Simulation summary

| compound | system | method | remark | result |
|---|---|---|---|---|
| zinc-blende ZnS(110) with 1 ML of H2S (one per surface Zn), one-third dissociated into SH and H | band of the S-H stretch of hydrogen-bonded SH2 bonded to Zn (the lower in wavenumber of 2 such; one mode per cell) at the reacting site before the step S-H* + HfCl4 → S-HfCl3* + HCl, cell area 1.2 nm² | r²SCAN+rVV10 | not checked against measurements | infrared intensity (per cell, field normal to the surface) 0.1 km/mol |
| gas-phase reaction AlH2(C2H5) + H2 → AlH3 + C2H6 | - | r²SCAN-D4//ωB97X-D3(BJ) | - | reaction enthalpy at 298 K -18.5 kJ/mol |